NiPdCu2 (P4/mmm) (double counting: fixed, bands: r2scan, kelvin: 600) was studied in r2SCAN+DMFT at 600 K with a fixed double counting, where its minimum of the magnetic-ion character at the VBM and at the CBM (DMFT, 0 if gapless or if the gap is set by a wide band) equals 0.00 %. Within r²SCAN, a (010)-oriented AlTe2I surface (I212121, No. 24) is found to have a surface energy per unit area of 0.09 J/m^2. Within HSE06, yttrium scandate (R3c, No. 161) is found to have a calculated direct band gap of 6.27 eV. Within r²SCAN, AlIn2N2 (I-4m2, No. 119) is found to have a formation energy from the elements of -0.45 eV per atom. Within diffusion Monte Carlo on cohesion (with LDA's fixed nodes, against r2SCAN+rVV10), Al2Mg2C2S (R-3m, No. 166) is found to have a DMC correction to E_coh of -0.19 eV per atom. MnYSiO5 (C2/c, No. 15) was studied in r²SCAN, where its magnetization M equals 0.00 Bohr magnetons per atom. Within r²SCAN, Ni2Co5 (C2/m, No. 12) is found to have a mass density of 9.17 g/cc, an energy relative to competing phases of 24 meV per atom, a cohesive energy of 4.70 eV per atom and a density of states at the Fermi level of 0.79 per eV per atom. CoTa3B4 (Cmcm, No. 63) was studied in r²SCAN, where its magnetization M equals 0.00 Bohr magnetons per atom. AgCo2Zr (Fm-3m, No. 225) was studied in r²SCAN, where its mass density equals 8.62 g/cc, its energy relative to competing phases equals 255 meV per atom, its cohesive energy equals 4.43 eV per atom and its density of states at the Fermi level equals 0.44 per eV per atom. Cu4AlP2 (R-3m) was studied in r2SCAN+rVV10, where its mass density equals 5.80 g/cc, its energy relative to competing phases equals 224 meV per atom, its cohesive energy equals 3.94 eV per atom and its density of states at the Fermi level equals 0.27 per eV per atom. CuMnGaO4 (Imma) was studied in r2SCAN+rVV10, where its formation energy from the elements equals -1.76 eV per atom. Au5NiCaAs3 (Pca21, No. 29) was studied in r²SCAN, where its magnetization M equals 0.00 Bohr magnetons per atom. Within r2SCAN+rVV10, BeCd2HgTe4 (Cmc21, No. 36) is found to have a mass density of 6.31 g/cc and a cohesive energy of 2.55 eV per atom. OsMg2TlO6 (P-31c, No. 163) was studied in HSE06, where its highest magnetic moment on any atom equals 1.41 μ_B, its magnetic polarization J equals 0.00 T and its energy change from FM to the most stable non-FM ordering equals -40.2 meV per magnetic atom. Ru6MgSi5 (Immm, No. 71) was studied in r²SCAN, where its mass density equals 8.50 g/cc, its energy relative to competing phases equals -24 meV per atom, its cohesive energy equals 5.87 eV per atom and its density of states at the Fermi level equals 0.21 per eV per atom. Within r2SCAN+U, OsCu2SbO6 (R-3, No. 148) is found to have a bulk modulus of 211 GPa.